Calculated properties

aluminum diffusion along the Σ5 (210)[001] symmetric tilt grain boundary in fcc copper by r²SCAN (remark: this method missed its lab check) → migration energy of the Al–vacancy pair on Cu sites along [001] 0.52 eV, migration energy of the Al–vacancy pair on Cu sites along [12̄0] 0.52 eV, Em^[001] (Al interstitial/interstitialcy) 0.75 eV, Em^[12̄0] (Al interstitial/interstitialcy) 0.96 eV